When the (010) facet of PtPd<sub>3</sub>Ni<sub>2</sub>Si<sub>3</sub> (Amm2) (5.3 Å thin film) is calculated with DFT (LDA), the workfunction is 4.77 eV.

When the (010) facet of orthorhombic CV<sub>2</sub> (8.5 Å thin film) is calculated with DFT (PBEsol), the workfunction is 3.65 eV.

When the point defect Ge<sub>Sb</sub> in a sheet of ScSbSTe<sub>2</sub> (Ge doping level: 25%) is calculated with DFT (PBEsol) (remark: doubtful), the workfunction is 4.59 eV.

When the (100) surface of VCoAg (Imm2) (4.5 Å film) is calculated with DFT (PBEsol) (remark: doubtful), the workfunction is 4.11 eV.

When the (010) facet of ordered PtGe<sub>0.5</sub>Si<sub>0.5</sub> (Pmc2<sub>1</sub>) (12.2 Å thin film) is calculated with DFT (PBE), the workfunction is 4.62 eV.

When the (100) facet of PtCu<sub>5</sub> (C2/m) (20.9 Å thin film) is calculated with DFT (r2SCAN), the workfunction is 4.51 eV.

When the (001) facet of orthorhombic NiSi (Pnma) (5.6 Å thin film) is calculated with DFT (r2SCAN), the workfunction is 4.36 eV. As measured, NiSi (Pnma) has a work function of 4.82 eV.

When Cl substituting for S in a sheet of NbS2 (1 in 24) is calculated with DFT (r2SCAN), the workfunction is 5.63 eV.